Computed values

GaN in P63mc, tin on the gallium sublattice at a threading edge dislocation with b = 1/3⟨11-20⟩, Burgers vector 1/3⟨11-20⟩, line along [0001], glide plane (1-100), core structure: 8 ring, one defect per 10.4 Å of line / r2SCAN (remark: not checked against measurements) / ε(+1/-1) − E_VBM,bulk at the core: 1.41 eV
InP in F-43m, substitutional S on the P site at the In-core undissociated 60° dislocation, Burgers vector 1/2⟨110⟩, line along ⟨110⟩, glide plane (111), core structure: glide set, with a 5/7 ring and a single period, one defect per 16.7 Å of line / HSE06 on r2SCAN geometries (remark: not checked against measurements; includes the potential of a charged line, which depends on the cell) / ε(+1/0) − E_VBM,bulk at the core: 1.11 eV
Si in Fd-3m, Si_i at the 90° Shockley partial, Burgers vector 1/6⟨112⟩, line along ⟨110⟩, glide plane (111), core structure: glide set, with the single-period reconstruction, one defect per 15.4 Å of line / r2SCAN (remark: not checked against measurements) / ε(0/-1) − E_VBM,bulk at the core: 0.54 eV / ε(+2/+1) − E_VBM in the bulk: 0.42 eV / ε(+1/0) − E_VBM in the bulk: 0.47 eV
GaP in F-43m, V_Ga defect at the 30° Shockley partial with P core, Burgers vector 1/6⟨112⟩, line along ⟨110⟩, glide plane (111), core structure: glide set, with its core atoms paired along the line, one defect per 15.4 Å of line / HSE06 on r2SCAN geometries (remark: not checked against measurements; includes the potential of a charged line, which depends on the cell; a neighbour fills the vacancy at the core or in the bulk) / ε(+1/-1) − E_VBM,bulk at the core: 0.87 eV / ε(-1/-2) − E_VBM,bulk at the core: 1.14 eV / ε(-2/-3) − E_VBM,bulk at the core: 1.22 eV